Simulation summary

With ωB97M-V/SMD//B3LYP-D4 with no outer waters, we obtain for AuCl2(H2O)2⁺ (aq) (square planar, S = 0) an intrinsic atomic orbital charge on Au of 1.30 e, a mean intrinsic atomic orbital charge per Cl ligand of -0.38 e, a mean intrinsic atomic orbital charge per water ligand of 0.24 e and an intrinsic atomic orbital charge on the most positive H of 0.468 e.